At the DFT (PBEsol) level, the (010) TbSeO3Cl surface [No. 62] (d_slab = 7.0 Å) shows a magnetization M of 1.00 μB per atom.
According to PBEsol+SOC, the (001) surface of NpS [Fm-3m] (13.5 Å film) has a magnetization M of 1.64 μB per atom.
At the DFT (PBEsol) level, Fe2Pd3Ni7 [Cmmm] shows a magnetization M of 0.95 μB per atom.
According to DFT (r2SCAN), a (110) surface slab of Rh5Ni (≈8-Å-thick layer, film plane {100} in the underlying cubic frame, outermost Ni exchanged for Co) has a magnetization M of 0.75 μB per atom.